Simulation summary

We ran PBE0, of the electrons alone, at long wavelengths on tetragonal Hf3Ba4O10 (space group I4/mmm) and found that its n_max − n_min is 0.007 and its refractive index n is 1.995. We ran r2SCAN+rVV10 on Sc4AsTe3 (space group Cmmm) and found that its volume is 24.1 Å^3/atom. We ran r2SCAN+U on a (1 0 -1) slab of monoclinic FeLi4SbO6 (space group C2) and found that its specific surface energy is 0.95 J m-2. When tetragonal Cr5B3 (space group I4/mcm) is calculated with DFT (r2SCAN), the bulk elastic modulus is 311 GPa.